formula & space group & method & remark & ΔE$_{mix}$ vs. Amm2 Ga$_3$AlP$_4$ and Amm2 In$_3$AlP$_4$ [meV/atom] \\
\hline
InGa2AlP4 & Pm & HSE03 & doubtful: it includes the strain energy of another functional's geometry & 17.54 \\